{"formula": "Ti2N2S", "sg": "Cmc2_1, no. 36", "case": "[001] axis strained uniaxially by -2%", "xc": "evGW0@PBEsol", "remark": "doubtful: the step to a band edge, which was taken from another method's bands, may not hold here", "calculated band gap [eV]": 3.03}
{"formula": "L12 PdCu3", "sg": "Pm-3m", "measured": "a = 3.722 Å (L1_2)", "xc": "r2SCAN", "lattice constant a [Å]": 3.672, "density [g/cm³]": 9.963, "mean distance to the nearest neighbour [Å]": 2.596}